First-principles data

Al3NiRu2 in P4/mmm, +0.8% [001] uniaxial strain by MS-B86bl => density of states within about 0.2 eV of the Fermi energy 0.537 states/eV per atom, E(ε) − E(0) 0.397 meV per atom, uniaxial normal stress (compression negative) 1.944 GPa
In2B2NAs3 in Amm2 by optB88-vdW (remark: doubtful) => density of states within about 0.2 eV of the Fermi energy 0.404 states/eV per atom
Ba2BiN4V in P4mm by DFT (LDA) => density of states within about 0.2 eV of the Fermi energy 0.159 states/eV per atom
As2NiW in P63/mmc by r2SCAN+rVV10 => density of states within about 0.2 eV of the Fermi energy 0.293 states/eV per atom
1T-SiTe2, -1.2% [1-100] uniaxial strain by HISS (remark: doubtful: the k-mesh, or the interpolation on it, may be too coarse) => density of states within about 0.2 eV of the Fermi energy 0.281 states/eV per atom, average Fermi velocity 5.362 10⁵ m/s
monoclinic NbTe2 in C2/m, +2.25% uniaxial strain along [010] by hybrid DFT (HSE06) => density of states within about 0.2 eV of the Fermi energy 0.287 states/eV per atom
V4TiC5 in R-3m, at 6 GPa by DFT (PBEsol) => density of states within about 0.2 eV of the Fermi energy 0.410 states/eV per atom
Cu3Ga4PdY2 in P-4m2 by HSE12s => density of states within about 0.2 eV of the Fermi energy 0.400 states/eV per atom
Co3Zn2 in P4/mmm by optPBE-vdW (remark: doubtful) => density of states within about 0.2 eV of the Fermi energy 1.423 states/eV per atom, spin polarisation in the vicinity of the Fermi level -76.13 %
CuGe2Mn5 in Amm2, ε = -3% along [010], all other strain components zero by DFT (r2SCAN) => density of states within about 0.2 eV of the Fermi energy 0.622 states/eV per atom, spin polarisation in the vicinity of the Fermi level -28.61 %, largest atomic spin magnetic moment 3.338 Bohr magnetons, E(ε) − E(0) 24.37 meV per atom, uniaxial normal stress (compression negative) -8.147 GPa
IrCuAl2 in Cmme, -1.6% uniaxial strain along [010] by HSEsol => density of states within about 0.2 eV of the Fermi energy 0.053 states/eV per atom, E(ε) − E(0) 3.540 meV per atom, uniaxial normal stress (compression negative) -5.408 GPa
AlCuPt2 in P2/m, +2% [001] uniaxial strain by DFT (PBEsol) => density of states within about 0.2 eV of the Fermi energy 0.498 states/eV per atom, average Fermi velocity 5.078 10⁵ m/s, E(ε) − E(0) 2.204 meV per atom, uniaxial normal stress (compression negative) 2.812 GPa
Au4Li4Pt in I4/mmm by LDA (VWN) => density of states within about 0.2 eV of the Fermi energy 0.245 states/eV per atom
AlIn2Sb3 in I4/mmm, -1.5% [110] uniaxial strain by hybrid DFT (HSE06) => density of states within about 0.2 eV of the Fermi energy 0.525 states/eV per atom
Co2CrGe in P4/mmm by WC => density of states within about 0.2 eV of the Fermi energy 0.495 states/eV per atom, average Fermi velocity 2.462 10⁵ m/s, spin polarisation in the vicinity of the Fermi level 91.94 %, largest atomic spin magnetic moment 1.971 Bohr magnetons
MnPdNi in C2/m by DFT (PBEsol) => density of states within about 0.2 eV of the Fermi energy 0.897 states/eV per atom, spin polarisation in the vicinity of the Fermi level -3.36 %, largest atomic spin magnetic moment 3.484 Bohr magnetons
CoV in Pm-3m by DFT (LDA) => density of states within about 0.2 eV of the Fermi energy 1.371 states/eV per atom, average Fermi velocity 2.303 10⁵ m/s, spin polarisation in the vicinity of the Fermi level 46.19 %, largest atomic spin magnetic moment 1.201 Bohr magnetons
S3Sc4 in Cmmm, shear strain of +1.12% between the [010] and [100] directions by DFT (PBEsol) => density of states within about 0.2 eV of the Fermi energy 0.464 states/eV per atom, E(ε) − E(0) 0.283 meV per atom, σ_shear 0.437 GPa
Sb2Ta3 in R-3m by r2SCAN+SOC => density of states within about 0.2 eV of the Fermi energy 0.468 states/eV per atom
CoHf4Zr in P4/mmm, +2.4% [001] uniaxial strain by hybrid DFT (HSE06) => density of states within about 0.2 eV of the Fermi energy 0.808 states/eV per atom
AgLi8 in I4/mmm by BEEF-vdW => density of states within about 0.2 eV of the Fermi energy 0.459 states/eV per atom
Cu3SbTe4 in C2/m by DFT (PBEsol) => density of states within about 0.2 eV of the Fermi energy 0.408 states/eV per atom
Al5As2N3 in R3m by DFT (PBEsol) (remark: doubtful: this method may have relaxed the cell to another structure than the given one) => density of states within about 0.2 eV of the Fermi energy 0.294 states/eV per atom
AuCu2Al3 in P4/mmm by DFT (PBEsol) => density of states within about 0.2 eV of the Fermi energy 0.241 states/eV per atom
Ag3Al5 in Pmmm by r2SCAN+SOC => density of states within about 0.2 eV of the Fermi energy 0.338 states/eV per atom
Nb3S6W in R3 by DFT (r2SCAN) (remark: doubtful: the average over energy may be far from the value at the Fermi level itself, and can even change the other way) => density of states within about 0.2 eV of the Fermi energy 0.607 states/eV per atom
ordered Sn0.5Ge0.5Pb2 in Cm, -1% [010] uniaxial strain by WC => density of states within about 0.2 eV of the Fermi energy 0.224 states/eV per atom
Bi2KO6Ru in R3, (0001) biaxial strain, ε∥ = -3.6%, ε⊥ = 0 by DFT (PBEsol) => density of states within about 0.2 eV of the Fermi energy 0.474 states/eV per atom, spin polarisation in the vicinity of the Fermi level -32.74 %, largest atomic spin magnetic moment 0.537 Bohr magnetons, E(ε) − E(0) 35.14 meV per atom, average in-plane stress (tensile positive) -10.93 GPa
Al2As3In2P in Cmmm, under an applied pressure of 4 GPa by DFT (LDA) => density of states within about 0.2 eV of the Fermi energy 0.458 states/eV per atom
BaO3Tl in Pm-3m by rMGGAC => density of states within about 0.2 eV of the Fermi energy 0.343 states/eV per atom
TiHfN2 in R-3m, at 8 GPa by optB88-vdW => density of states within about 0.2 eV of the Fermi energy 0.394 states/eV per atom, average Fermi velocity 6.360 10⁵ m/s
TiNbRu3Al3 in Pmm2 by hybrid DFT (HSE06) => density of states within about 0.2 eV of the Fermi energy 0.444 states/eV per atom